Calculations on Br_Te (next to 1 Ti and 2 Zr) in hafnium zirconium titanium telluride (HfZr₂TiTe₈) [P2/m] (sublattice concentration 1/16) with r2SCAN+D3(BJ) yield a ΔE_sub of -0.95 eV.